According to r2SCAN, a substitutional Sn impurity at the Al site in chalcopyrite silver aluminum ditelluride (dopant: Sn, 10%) has a net spin moment of the cell of 1 μB and a largest spin moment on one atom of 0.123 μB.